First-principles data

Calculations on Au4Cs7At (space group Cm, #8) with DFT (r2SCAN) yield a resistivity × MFP, worst axis of 223 ×10⁻¹⁶ Ω m².
Calculations on SnAg2RbCl8 (space group P-1, #2) with r2SCAN+rVV10 yield a closest Ag–Cl contact distance of 2.42 Å, a closest Sn–Cl contact distance of 2.42 Å and a closest Rb–Cl contact distance of 3.21 Å.
With DFT (r2SCAN), we obtain for IrFe2 (space group C2/m, #12) a calculated Eg of 0.00 eV.
With DFT (r2SCAN), we obtain for Y3MgAu2 (space group P4/mmm) a per-atom electron population of the occupied Y(4d) states of 2.2, a centre of gravity of the occupied Y 4d states with respect to the Fermi energy of -2.06 eV, a per-atom electron population of the occupied Au(5d) states of 9.6 and a centre of gravity of the occupied Au 5d states with respect to the Fermi energy of -5.05 eV.
Calculations on Zr4Cu3SrO12 (space group Im-3, #204) with DFT (r2SCAN) yield a volume per atom of 11.9 Å3/atom.
With DFT (r2SCAN), we obtain for Np2Pa2S7 (space group Cm, #8) a per-atom electron population of the occupied S(3p) states of 4.4 and a S 3p-band center vs. VBM (occupied states) of -3.65 eV.
With DFT (r2SCAN), we obtain for DyFe5P3 (space group Pnma) a mean atoms-in-molecules (AIM) charge on Dy of 1.58 e, a mean atoms-in-molecules (AIM) charge on Fe of 0.42 e and a mean atoms-in-molecules (AIM) charge on P of -1.22 e.
With hybrid DFT (HSE06), we obtain for C13H12N2O (space group P-1, #2) a calculated Eg of 4.17 eV.
With DFT (r2SCAN), we obtain for Pd2SmAs2 (space group I4/mmm, #139) an average volume of samarium atoms by Bader partitioning of 19.0 Å³, an average volume of palladium atoms by Bader partitioning of 18.0 Å³ and an average volume of arsenic atoms by Bader partitioning of 19.4 Å³.
With DFT (r2SCAN), we obtain for RuWV6 (space group Amm2, #38) a net magnetic moment μ of 0.07 μB/atom.
Calculations on NaKSe5 (space group Cm, #8) with r2SCAN+rVV10 yield a nearest-neighbour Se–Se distance of 2.37 Å, a closest Na–Se contact distance of 3.11 Å and a closest K–Se contact distance of 3.21 Å.
With DFT (r2SCAN), we obtain for EuRb2F4 (space group I4/mmm, #139) a μ_Eu of 6.65 Bohr magnetons.
Calculations on Ca2Cs3I2Br5 (space group I4/mmm, #139) with r2SCAN+rVV10 yield a hole eff. mass (ab plane) of 3.0 mₑ and a hole effective mass along the c axis of 15 mₑ.
Calculations on Ge5SbTe4 (space group I4/mmm, #139) with r2SCAN+rVV10 yield a width of the hyperbolic frequency range of 0.00 eV and a mean ε2 over 800–2500 nm (interband only, no Drude term) of 101.
With DFT (r2SCAN), we obtain for AgMoO6As (space group P212121, #19) an average volume of silver atoms by Bader partitioning of 20.3 Å³, an average volume of molybdenum atoms by Bader partitioning of 9.0 Å³, an average volume of arsenic atoms by Bader partitioning of 7.5 Å³ and an average volume of oxygen atoms by Bader partitioning of 14.4 Å³.
With r2SCAN+rVV10, we obtain for BiInY (space group I4/mmm, #139) a principal EFG component Vzz at the Bi site of 19.7 ×10²¹ V/m², an EFG asymmetry parameter η at the Bi site of 0.00, a magnitude of the Bi quadrupole coupling constant of 201 MHz and a max. NQR freq. (Bi) of 33.4 MHz.